Simulation summary

Formula & Space group & Functional & Remark & Mixing energy relative to ZnTe and ZnSe in the R$\bar{3}$m structure [meV per atom] \\
\hline
Zn$_{4}$Te$_{3}$Se & R$\bar{3}$m & PBEsol+D3 & doubtful: it includes the strain energy of another functional's geometry & 8.154 \\